crystal; symmetry; method; result
Fe3Pt; I4/mmm; r2SCAN with spin–orbit coupling; "magnetocrystalline anisotropy constant -1.05 MJ/m³; E_MCA -0.11 meV per magnetic atom"
Co4Ni4Pt5; I4/m; r2SCAN with spin–orbit coupling; "magnetocrystalline anisotropy constant 0.51 MJ/m³; E_MCA 0.065 meV per magnetic atom; magnetic anisotropy field HK 1.4 T; hardness parameter κ 0.85; upper bound on (BH)_max 173 kJ/m³"